Compound & Space group & Theory & Result \\
\hline
NbV5(PO4)6 & P1 & r2SCAN+U & distance to the next valence band of its spin 0.01 eV; distance to the valence top of the other spin 0.41 eV \\
triclinic BaSc$_{2}$(P$_{2}$O$_{7}$)$_{2}$ & P$\bar{1}$, No. 2 & r2SCAN & hydrostatic bulk modulus 45.0 GPa \\